First-principles data

rhombohedral BaBe2F8Na2 in No. 166, at the lattice parameters of Na2SrBe2F8
functional: DFT (r2SCAN)
effective mass of electrons: 0.56 m0

triclinic C20H10F8O4 in No. 2
functional: r2SCAN+D3(BJ)
effective mass of electrons: 4.13 m0

triclinic C4H6O2Te2 in No. 2
functional: TASK
effective mass of electrons: 2.91 m0

monoclinic C2H4P4 in No. 9, under an applied pressure of 3 GPa
functional: HSEsol
effective mass of electrons: 0.56 m0

cubic CoH6Rb3 in No. 225, +1.2% biaxial strain parallel to (111)
functional: DFT-PBEsol
effective mass of electrons: 0.69 m0

BiPTe2S4 in P1
functional: DFT (LDA)
effective mass of electrons: 1.50 m0

orthorhombic MgS2Sr in No. 59
functional: DFT-PBEsol
effective mass of electrons: 0.48 m0

trigonal CrO8RbS2 in No. 147
functional: hybrid DFT (HSE06)
remark: doubtful
effective mass of electrons: 7.23 m0

rhombohedral ordered AlAs0.75Sb0.25 in No. 160, uniaxial strain ε = +1% along [0001]
functional: N12
effective mass of electrons: 0.33 m0

CdHgS2 in Pna21, -1.5% biaxial strain in the (001) plane
functional: mTASK
effective mass of electrons: 0.16 m0

monoclinic As5B6Sb in No. 8, +2% biaxial strain parallel to (001), zero out-of-plane strain
functional: DFT (r2SCAN)
effective mass of electrons: 0.29 m0

Pb3CdSeTe3 in Cm
functional: DFT-PBEsol
effective mass of electrons: 0.16 m0

rhombohedral As2BaNa4 in No. 166, +2% biaxial strain parallel to (10-10)
functional: DFT (r2SCAN)
effective mass of electrons: 0.13 m0

Pb2HgSe2Cl2 in C2/m, on the lattice of Pb2HgS2Cl2
functional: DFT-PBEsol
effective mass of electrons: 0.49 m0

LaYSiN2O2 in P3m1
functional: LAK
effective mass of electrons: 0.51 m0

tetragonal barium zirconate in No. 140, shear strain of +2.25% between the [100] and [001] directions
functional: DFT-PBEsol
remark: doubtful: the result may have an error that comes from the set-up or the analysis
effective mass of electrons: 0.54 m0

monoclinic HfPtS2Se2 in No. 8
functional: optB88-vdW
effective mass of electrons: 0.40 m0

Sr2TaNO3 in Immm
functional: GLLB-SC
remark: doubtful
effective mass of electrons: 0.35 m0

YBrClI in P-1, -0.5% uniaxial strain along [010]
functional: r2SCAN+D3(BJ)
remark: doubtful
effective mass of electrons: 1.29 m0

triclinic C18H15BrF3NO in No. 1
functional: TASK
remark: doubtful
effective mass of electrons: 3.29 m0

monoclinic GaN6Sc5 in No. 12
functional: DFT-PBEsol
remark: doubtful
effective mass of electrons: 0.27 m0

triclinic HO5PZn2 in No. 2
functional: PBEsol+D3
effective mass of electrons: 0.42 m0

monoclinic C28H10F8Se4 in No. 14, at the lattice parameters of C28H10F8S4
functional: optB88-vdW
remark: doubtful: the result may owe much to the strain of another method's geometry
effective mass of electrons: 3.57 m0

tetragonal BaBiFSe2 in No. 129, uniaxial strain ε = +1% along [110]
functional: GLLB-SC
effective mass of electrons: 0.18 m0

LiO2Cl in Cmcm
functional: DFT (r2SCAN)
effective mass of electrons: 1.88 m0

monoclinic NOSb in No. 9
functional: WC
effective mass of electrons: 0.52 m0

orthorhombic gallium oxide in No. 62, uniaxial strain ε = +0.75% along [100]
functional: r2SCAN+D3(BJ)
effective mass of electrons: 0.27 m0
experiment: Ga2O3 (β, C2/m): electron mass 0.28 m_e (isotropic average, n-type, optical Hall effect)

trigonal ordered Hf0.5Zr0.5S2 in No. 164
functional: TASK
effective mass of electrons: 0.81 m0

Sc2PSbO8 in Cmmm
functional: r2SCAN+rVV10
effective mass of electrons: 0.40 m0

monoclinic AlGeLiO6Si in No. 3, +1% biaxial strain parallel to (010), zero out-of-plane strain
functional: hybrid DFT (HSE06)
effective mass of electrons: 0.51 m0

β-cristobalite silica in No. 122
functional: DFT-PBEsol
effective mass of electrons: 0.55 m0
experiment: SiO2 (amorphous): electron mass 0.5 m_e (film, tunnelling effective mass, thermally grown thin oxide, Fowler-Nordheim tunnelling)

C32H30O8S2 in P-1, at 1.5 GPa
functional: HSE06+D3(BJ)
remark: doubtful: the result may have an error that comes from the set-up or the analysis
effective mass of electrons: 3.79 m0